First-principles data

## cesium tetrafluoroaluminate (CsAlF4) (space group P-62m)
DFT (r2SCAN) results
no: 1.435
refractive index for light polarized along the c axis: 1.458